Computed values

Q: What does revTPSS give for Hf2MoVN2 (Pm) (remark: doubtful: it includes the strain energy of another functional's geometry)?
A: The heat of formation is -1.0 eV/atom.